Q: What does DD-RSH-CAM give for Li in an interstitial position in ordered Mg$_{0.25}$Zn$_{0.75}$Se (#215) (an ordered alloy) (remark: this charge state isn't settled)?
A: The distance from the Li atom to its nearest neighbour, Se (charge +1) is 2.43 Å.